Computed values

surface reaction CCCHO_ads → CHCC_ads + O_ads on single-crystal Cu(111) by harmonic transition-state theory on rev-vdW-DF2 (remark: this method missed its lab check on barriers) → 200 °C forward rate constant, log10(k/s⁻¹) -4.4, 300 °C forward rate constant, log10(k/s⁻¹) -1.6, 400 °C forward rate constant, log10(k/s⁻¹) 0.4, log10 of the site-normalized backward rate constant in s⁻¹ at unit coverages, 300 °C 5.7
parallel-stacked bilayer GaS in the AbbA BccB configuration, sites labeled bottom to top, uppercase for anions and lowercase for cations by HSE06 on r2SCAN+rVV10 geometries (remark: not checked against measurements) → interlayer electrostatic potential difference (top minus bottom, averaged over each layer's atoms) -7.1 mV
single water molecule incorporated molecularly or as two hydroxyl groups in amorphous indium gallium zinc oxide (In:Ga:Zn = 4:2:3), Fermi level at the conduction band minimum, against water vapour by DFT (r2SCAN) (remark: a learned potential made the glass; not checked against measurements, and a related check on crystals missed; without dispersion) → standard deviation over sites beside voids of the formation energy (charge 0, as two hydroxyls) 0.34 eV, standard deviation over sites beside voids of the formation energy (charge 0, as a whole molecule) 0.24 eV
surface reaction NHN_ads → NH_ads + N_ads on single-crystal Mo(110) by optB88-vdW//rev-vdW-DF2 (remark: the same calculation in rev-vdW-DF2 missed its lab check) → forward barrier Ea,fwd, referenced to the adsorbed reactant 0.29 eV
wz-GaN with a cation-site Sc concentration of 33.3%, (0001) film, 0% biaxial strain, one Ga₃₂Sc₁₆N₄₈ SQS, single-domain by r2SCAN+rVV10 (remark: this method missed its lab check) → out-of-plane d33,f of a substrate-clamped film 7.49 pm/V
Si-terminated bare CoSi₂(111) surface (outermost trilayer Si-Co-Si), surface Si atom (bonded to 3 Co and Si, and to Cl and W of the adsorbate; 0.1 Å above the adsorbate-free surface's top heavy atom) beside reacted WCl5 (split into Cl2W (on Co and Si), 2 × Cl (on Si) and Cl (on Co and Si)), at a coverage of 0.91/nm² by r2SCAN on r2SCAN+rVV10 geometries (remark: other products may be lower) → ground-state partial charge on Si from Bader analysis 0.79 e, Bader charge on core-ionised Si, counting the hole's positive charge -0.11 e
HfN [Fm-3m], F migration by the interstitial mechanism, under 1 bar each of HF and H2, as if the solution stayed dilute and no compound formed by PBEsol + harmonic transition-state theory on rescaled r2SCAN geometries and vibrations (remark: not checked against measurements) → log10 permeability in atoms/(m·s) at 100 °C -53.6, log10 permeability in atoms/(m·s) at 400 °C -21.9, log10 permeability in atoms/(m·s) at 800 °C -7.1
thermal ALD of RuSi on Ru/Si-terminated CsCl-type RuSi(110) from Ru(C6H6)(chd), then SiH3CH3, doses: 10 Pa for 2 s then 100 Pa for 10 s, with 5 s purges, chd: 1,3-cyclohexadiene by a mean-field microkinetic model on r2SCAN+rVV10//rev-vdW-DF2 (worse than guessing on published processes) (remark: this model missed its lab check; growth from the precursor alone may be false; the model has no sink for the precursor's carbon, so any that stays limits growth; no growth of RuSi, with solid SiC favoured; that may be false, as this functional puts deposition too far uphill) → net Ru GPC at 300 °C 0.00 atoms/nm², net Si GPC at 300 °C 0.00 atoms/nm²
the gas-phase dissociative electron attachment e⁻ + WO3 → WO2⁻ + O by B2GP-PLYP-D3(BJ)//ωB97X-D3(BJ) (remark: not checked against measurements; spin-contaminated) → reaction threshold energy from thermochemistry at 0 K 4.38 eV
gas-phase reaction Hf(N(CH3)2)3Cp + Si(OH)(NH2)3 → Hf(OSi(NH2)3)(N(CH3)2)3 + CpH, second reactant: a molecular model of a silanol on nitride; surface modeled: silicon nitride by r2SCAN-D4//ωB97X-D3(BJ) (remark: not checked against measurements; the new group bends back onto the metal, which a surface may not allow) → enthalpy of reaction at 298 K -15.3 kJ mol⁻¹
gas-phase dissociative ionization e⁻ + SnMe3Br → SnMe3⁺ + Br + 2 e⁻ by CCSD(T)//ωB97X-D3(BJ) (remark: not checked against measurements) → reaction threshold energy from thermochemistry at 0 K 10.07 eV
gas-phase reaction Ga(iPr-amd)3 → Ga(iPr-amd)2 + iPr-amd, iPr-amd: N,N'-diisopropylacetamidinato by a collision-limit estimate on ωB97M(2)//PBE0-D3(BJ) (remark: not checked against measurements) → log10 of an upper bound on the high-pressure rate constant in s⁻¹ at 200 °C -18.0, log10 of an upper bound on the high-pressure rate constant in s⁻¹ at 300 °C -11.0, log10 of an upper bound on the high-pressure rate constant in s⁻¹ at 400 °C -6.0
α-cristobalite SiO₂(101) with single silanols (one OH per surface Si) at 4.9 per nm², reaction La-O-H* + Hf(NMe2)4 → La-O-Hf(NMe2)3* + HNMe2 (next cycle's ligand exchange; following O-H* + LaCp3 → O-La(C5H5)2* + CpH and then O-La(C5H5)2* + H2O → O-La(C5H5)(OH)* + CpH and then O-La(C5H5)(OH)* + H2O → O-La(OH)2* + CpH; the grafted La is bonded to two O and two OH of the surface), surface supercell of 1.63 nm² by RPBE//r2SCAN+rVV10 (remark: r2SCAN+rVV10 missed its lab check on barriers; a barrierless path may exist; a lower path may exist; other bonds change too) → activation energy with respect to the adsorbed reactant 0.53 eV
4H-silicon carbide [P6₃mc, hexagonal], complex of a titanium dopant on a silicon site and a hydrogen interstitial defect, 4H polytype, charge -1, Cs symmetry, local vibrational mode: the 3rd highest of 3 by PBEsol at r2SCAN's lattice → ω_harm 1225 1/cm
a-InGaZnO (In:Ga:Zn = 1:1:4), O atom (neighbours Ga at 1.87 Å (which has 3 O), Zn at 1.98 Å (4 O), In at 2.28 Å (5 O), In at 2.57 Å (6 O); 2.77 Å from the defect) at an O vacancy holding two H (charge 0; as two H on metals; the missing O was bonded to 2 Ga and 1 Zn; nearest metals Zn at 1.9 Å, Ga at 1.9 Å, Ga at 2.1 Å, Ga at 3.0 Å and Ga at 3.1 Å) by LAK ΔSCF on r2SCAN geometries (remark: not checked against measurements; a learned potential made the glass; includes a lasting rearrangement of the glass) → EB(O 1s) − ⟨EB(O 1s, defect-free film)⟩ -0.12 eV
diffusion of subsurface H toward the Si-terminated PtSi(011) surface, axes b < a < c, 1.3 H atoms/nm², from its most stable site 2.37 to 4.73 Å deep to that up to 2.37 Å deep by RPBE on rescaled rev-vdW-DF2 geometries (remark: not checked against measurements; a lower route may have been missed) → overall activation energy (no ZPE) 0.29 eV
uncharged aqueous species [Ti(C₂H₃O₂)(OH)₃(H₂O)], octahedral, singlet, ligand bound by 2 carboxyl O; ligand, in any protonation state: acetate by B3LYP-D4/C-PCM with 12 explicit outer waters → mean Ti–O_carboxyl distance 2.212 Å, d_avg(Ti–OH) 1.828 Å, Ti–water bond distance (avg.) 2.149 Å, number of H-bonds donated by the solute to the outer waters 5, H-bond count with outer waters (solute as acceptor) 5
gaseous Se(NMe2)2⁻, doublet, anion of: bis(dimethylamido)selenium by ωB97X-D3(BJ) (remark: the ion is at best metastable) → r(Se-N) (center to ligand) 2.060 Å, bond angle ∠(N–Se–N) 153 °
polar orthorhombic (Pca21) Hf0.5Zr0.5O2 with Pb on 3.12% of the cation sites and compensating vacancies on 1.56% of the O sites, stress-free, one quasi-random Zr16Hf15PbO63 cell, uniform polarization reversal with the polar and spacer layers swapping roles by DFT-PBEsol (remark: not checked against measurements) → total energy change on polarization reversal with the dopant configuration frozen 23.7 meV per formula unit, Ps = ΔP/2 along the c axis 50.3 μC/cm²
carbon [P6₃/mmc, hexagonal], graphite-like structure, [21̄1̄0] tensile loading, zero lateral and shear stresses by optB88-vdW (remark: not checked against measurements) → engineering tensile strain at peak stress 27.5 %
bare, unpassivated (1̄11) surface of the monoclinic polymorph of HfO₂, C atom (bonded to 3 H and N; C-N 1.45 Å; one of 7 alike) of intact adsorbed Hf(NMe2)4, at a coverage of 0.76/nm² by PBEsol ΔSCF on r2SCAN+rVV10 geometries (remark: its lab check passed, but had no case like this) → C 1s binding energy (referenced to the vacuum level of the adsorbate-free surface, calibrated to one measured line) 290.47 eV
low-density a-InGaZnO₄ (ρ = 4.75 g/cm³), Zn atom (bonded to 4 O at 1.90 to 2.07 Å), melt-quench model no. 5, without defects by DFT (r2SCAN) (remark: such values missed their lab check; a learned potential made the glass) → ⁶⁷Zn quadrupolar coupling constant C_Q -22.1 MHz, quadrupolar asymmetry parameter ηQ 0.75
Si₃N₄ on polar Al₀.₂₅Ga₀.₇₅N surfaces, N atom (bonded to 1 H at 1.04 Å, 2 Si at 1.78 to 1.89 Å and 1 Ga at 2.19 Å; 3.2 Å from the defect's centre; 1.5 Å into the amorphous Si3N4 from the interface at the metal face (0001) of Al0.25Ga0.75N) at interstitial H (charge +1; 1.5 Å into the amorphous Si3N4 from the interface at the metal face (0001) of Al0.25Ga0.75N) in a stack by HSE06 ΔSCF (remark: atoms' shifts narrowly missed their lab check; one small model of the interface; includes this model's interface dipole) → EB(N 1s) − ⟨EB⟩(N 1s inside defect-free Al₀.₂₅Ga₀.₇₅N) 1.73 eV
antipolar orthorhombic (Pbca) ZrO2 with Si on 3.12% of the cation sites and uncompensated vacancies on 1.56% of the O sites, stress-free, one quasi-random Zr31SiO63 cell by r2SCAN+rVV10 (remark: not checked against measurements) → minimum pseudocubic lattice parameter 5.026 Å, middle pseudocubic lattice parameter 5.094 Å, longest pseudocubic lattice parameter 5.265 Å
first transition state in the aqueous cleavage of the Si-Si bond of Si(OSiH3)(SiH3)2-SiH3 (a cluster model of silicon under its native oxide) by HF, 3 further explicit waters, etchant at 1 mol/L, associative path; at this point: Si-F forms and 2 H transfers by ωB97M-V/SMD//B3LYP-D4 → Wiberg index of the scissile Si–Si bond to the leaving group 0.95, charge of the central Si in Knizia's intrinsic atomic orbital scheme 0.51 e, leaving Si atom charge (IAO) 0.38 e, Wiberg index of the developing Si···F bond 0.23
polar o-HfO₂ with 12.5% of the cations replaced by Y and 3.12% of the O sites left vacant as compensation, (111) film, biaxial strain ε = +2%, one quasi-random cation arrangement in a Hf₂₈Y₄O₆₂ cell by DFT (r2SCAN) (remark: not checked against measurements) → a-axis length 5.294 Å, unit-cell dimension along the b axis 5.119 Å, c lattice parameter 5.147 Å
dissociative ionization of gas-phase ZrOF by electron impact to give ZrF⁺ + O + 2e⁻ by r2SCAN-D4//ωB97X-D3(BJ) (remark: not checked against measurements) → reaction threshold energy from thermochemistry at 0 K 14.52 eV
o-Hf₀.₅Zr₀.₅O₂(100) on a-SiO₂, O atom (bonded to 2 Hf at 2.13 to 2.20 Å and 2 Zr at 2.13 to 2.27 Å; 5.3 Å into the orthorhombic Hf0.5Zr0.5O2 from the interface) in a stack by PBEsol ΔSCF on HSE06 geometries (remark: atoms' shifts narrowly missed their lab check; one small model of the interface; the alloy is an ordered stand-in) → O 1s binding energy shift with respect to the average peak position within the orthorhombic Hf₀.₅Zr₀.₅O₂ 0.28 eV, initial-state part of the O 1s shift (relative to the mean line inside the orthorhombic Hf0.5Zr0.5O2) 0.23 eV, final-state (screening) part of the O 1s shift (relative to the mean line inside the orthorhombic Hf0.5Zr0.5O2) 0.05 eV
gaseous SiMe2(vinyl), name: dimethyl(vinyl)silicon by binary-encounter-Bethe (BEB) theory on Hartree-Fock orbitals with an ωB97M-V threshold (remark: not checked against measurements) → σ_max (total electron-impact ionization) 14.3 Å², electron impact energy at maximum σ_ion 68 eV
S at the Cu(111)/TaN(0001) coincidence interface with Ta-terminated WC-type TaN, substitutional at the Cu site under greatest compression, 0.66 nm² per solute, 4:3 supercell matching, rotation 30°, in-plane strain in TaN of -0.6% and -0.6% by DFT (r2SCAN) (remark: not checked against measurements; an idealized interface, with no sites tried inside the TaN) → segregation energy relative to a substitutional site in bulk Cu (negative = favorable segregation) 0.05 eV
RP-phase Sr₂TiO₄, epitaxial (001) film at -1% misfit strain, I4/mmm symmetry, axes referred to the undistorted Ruddlesden-Popper cell, a ≤ b by DFT-PBEsol (remark: the same calculation in PBEsol on the r2SCAN+rVV10 structure missed its lab check) → optical dielectric constant ε_opt (E ∥ a) 5.16, ε∞ (E ∥ b) 5.16, optical dielectric constant along the c axis 4.81
HfO₂:Ce (Pca2₁, Ce on 6.25% of cation sites), film orientation (111), biaxial strain +3%, one Hf₃₀Ce₂O₆₄ SQS, switching path: uniform, via Pbcm, oxygen through the cation planes by r2SCAN+rVV10 → average volume per cation in the transition-state structure 34.15 Å³, computed VBM–CBM gap (at the transition state) 2.16 eV